Computed values

| Formula | Space group | Method | Result |
|---|---|---|---|
| As1 Ba2 Bi1 Cd1 | Cmc2$_{1}$, #36 | r2SCAN+rVV10 | average volume per atom 35.6 Å^3/atom |
| Nd7Co6Al7 | P4/mbm | DFT (r2SCAN) | Nd 5d contribution to N(E$_{F}$) in states per eV per Nd atom 0.44; Co 3d contribution to N(E$_{F}$) in states per eV per Co atom 0.49; Al 3p contribution to N(E$_{F}$) in states per eV per Al atom 0.22 |
| Ca2 Cu3 Si1 | R$\bar{3}$m, #166 | DFT (r2SCAN) | volume-normalised absorption cross-section of a small spherical particle in water over 400–700 nm 30 μm²/μm³; volume-normalised absorption cross-section of a small spherical particle in water over 700–1350 nm 4.3 μm²/μm³ |
| NiPd2Cu6 | C2/m | DFT (r2SCAN) | magnitude of C$_{Q}$(Pd) 31.9 MHz; highest nuclear quadrupole resonance frequency of palladium 8.67 MHz |
| IrIn5 | I4/mcm | DFT (r2SCAN) | average volume per atom 22.6 Å^3/atom |
| As1 S2 Sr4 | Cmcm, #63 | r2SCAN+rVV10 | number of interstitial electrons per formula unit 0.32 |
| Ba5GaAl5 | P-6m2 | DFT (r2SCAN) | 3p orbital population per Al atom (occupied states) 2.6; DOS-weighted average of E − E$_{F}$ over occupied Al 3p states -2.21 eV |
| Ni1 Ti3 | Cmcm, #63 | DFT (r2SCAN) | average Bader volume of Ti 13.0 Å³; average Bader volume of Ni 21.6 Å³ |
| BiCuMgS3 | P21/m | DFT (r2SCAN) | average Bader charge of Bi 1.41 e; average Bader charge of Cu 0.43 e; average Bader charge of Mg 1.70 e; average Bader charge of S -1.18 e |
| Ag2 La1 Sb1 Se4 | Imma, #74 | r2SCAN+rVV10 | EFG tensor eigenvalue V$_{zz}$ for La -2.46 ×10²¹ V/m²; η$_{Q}$(La) 0.48; magnitude of C$_{Q}$(La) 12.3 MHz; highest nuclear quadrupole resonance frequency of lanthanum 2.57 MHz; EFG tensor eigenvalue V$_{zz}$ for Sb -1.70 ×10²¹ V/m²; η$_{Q}$(Sb) 0.13 |
| Cs3K2YF9 | P-3m1 | DFT (r2SCAN) | Fermi-level density of states 0.50 per eV per atom |
| As2 Bi2 Hf1 Ti3 | P3m1, #156 | DFT (r2SCAN) | compression modulus 106 GPa |